Simulation summary

r2SCAN-D4/SMD//B3LYP-D4 run on Si(CH3)(OH)2–OSiH3 + H3O⁺(aq) (Si–O acid hydrolysis, low-k OSG cluster model), 1 further explicit water, etchant at 1 mol/L, associative path (remark: this method missed its lab check; with so few waters the separated reactants lie too high, so the etchant seems too reactive) finished: relative Gibbs energy of the pre-reactive complex (25 °C, separated reactants as zero) = 18.5 kJ mol⁻¹, ΔG_TS1 referenced to the separate reactants (Si–O bond making and H transfer, T = 25 °C) = 79.5 kJ mol⁻¹, Gibbs energy of the addition intermediate at 25 °C measured from the isolated reactants = 80.7 kJ mol⁻¹, free energy of the second transition state (Si–O bond breaking and hydrogen transfer) with respect to the isolated reactants at 25 °C = 84.5 kJ mol⁻¹, ΔGPC relative to isolated reactants (T = 25 °C) = 41.6 kJ mol⁻¹
r2SCAN-D4/SMD//B3LYP-D4 run on the aqueous cleavage of the Si-O bond of Si(OH)3-OPO(OH)2 (a cluster model of phosphosilicate glass) by F⁻ with NH4⁺, 3 further explicit waters, etchant at 1 mol/L, its parts already together, associative path (remark: this method missed its lab check) finished: relative Gibbs energy of the pre-reactive complex (25 °C, separated reactants as zero) = -38.5 kJ mol⁻¹, free energy of the Si–F bond-forming transition state TS1 relative to the isolated reactants at 25 °C = -4.5 kJ mol⁻¹, Gibbs energy of the addition intermediate at 25 °C measured from the isolated reactants = -39.4 kJ mol⁻¹, free energy of the second transition state (Si–O bond breaking) relative to the isolated reactants at 25 °C = -31.6 kJ mol⁻¹, ΔGPC relative to isolated reactants (T = 25 °C) = -56.7 kJ mol⁻¹
ωB97M-V/C-PCM//B3LYP-D4 run on aqueous ScCl2(H2O)-OSc(OH)2(H2O) + H2O2 reaction (Sc–O cleaved, etchant O–O bond preserved, Sc2O3 cluster model), 3 further explicit waters, etchant at 1 mol/L, a path on which the metal first binds the new group (remark: this method missed its lab check; includes the metal's uptake of water; the metal may hold too few waters; forms with a further bridge, which can be much lower, were left out) finished: relative Gibbs energy of the pre-reactive complex (25 °C, separated reactants as zero) = -104.1 kJ mol⁻¹, Gibbs energy change at 25 °C from the separated reactants to the first intermediate (bond uncleaved, metal bearing a new group other than water) = -142.6 kJ mol⁻¹, second-intermediate free energy referenced to the free reactants (bond not yet broken, entering group other than water bonded to the metal, 25 °C) = -158.2 kJ mol⁻¹, Gibbs energy of the third transition state relative to the separated reactants (Sc-O forms, Sc-O breaks and H transfer, 25 °C) = -104.8 kJ/mol, ΔGPC relative to isolated reactants (T = 25 °C) = -128.0 kJ mol⁻¹
PBE0-D3(BJ)/SMD//B3LYP-D4 run on aqueous oxidation of the Si-Ge bond in Si(OH)3-GeH3, a cluster model of SiGe, by peracetic acid with HF, 3 further explicit waters, etchant at 1 mol/L, its parts already together, multistep oxidation (remark: this method missed its lab check) finished: relative Gibbs energy of the pre-reactive complex (25 °C, separated reactants as zero) = 10.3 kJ mol⁻¹, ΔG_TS1 referenced to the separate reactants (Si–O bond making and H transfer, T = 25 °C) = 67.9 kJ mol⁻¹, Gibbs energy of the addition intermediate at 25 °C measured from the isolated reactants = 57.3 kJ mol⁻¹, G(TS2) − G(separated reactants) at 25 °C (TS2: Ge–O formation, Si–Ge and O–O cleavage) = 73.5 kJ mol⁻¹, ΔGPC relative to isolated reactants (T = 25 °C) = -461.5 kJ mol⁻¹